According to a collision-limit estimate on CCSD(T)//PBE0-D3(BJ) with Lindemann falloff, the gas-phase reaction CH3CH2OH → CH2OH + CH3 (remark: not checked against measurements) has a log10(k_max / s⁻¹) at 300 °C in 100 Pa N₂, with k_max an upper bound on the rate constant of -14.6.